At the r2SCAN level, intermetallic Ca12Zn5In in Immm shows a field gradient Vzz (In) of -5.00 ×10²¹ V/m², a field gradient's asymmetry (In) of 0.49, a quadrupole coupling size (In) of 93.4 MHz and a highest NQR line (In) of 15.3 MHz.
At the r²SCAN with HSE06 band edges level, interstitial Fe in Pb2ZrTiO6 in R3m (in the growth that favours it most) (remark: further charges may be stable) shows a formation energy with Fermi level in mid gap of 1.41 eV.
At the r²SCAN shifted to the HSE06 gap level, the rubidium potassium ruthenium oxide RbK2RuO4 in I-4 shows an onset of direct absorption at 10 per μm of 2.74 eV.
According to r2SCAN, Rb6KO4 in P63mc has a spin wave stiffness of 369 meV Å² and an exchange stiffness of 0.57 pJ/m.
At the r2SCAN level, the strontium ruthenium oxide Sr3Ru2O9 in P-1 shows a magnetisation of 0.12 T.
At the r2SCAN level, intermetallic Rh2AuIn in P4/mmm shows a field gradient Vzz (In) of -0.17 ×10²¹ V/m², a quadrupole coupling size (In) of 3.14 MHz and a highest NQR line (In) of 0.523 MHz.
According to r2SCAN, the platinum tin oxide PtSnO4 in I4_1md has a rms displacement along one axis at 298 K (Pt) of 0.046 Å, a rms displacement along one axis at 298 K (Sn) of 0.054 Å and a rms displacement along one axis at 298 K (O) of 0.080 Å.
At the r²SCAN + SOC level, MnPd4Al3 in R-3m shows an orbital moments (spins along c, Mn) of 0.009 μB and an orbital moments (spins along a, Mn) of 0.011 μB.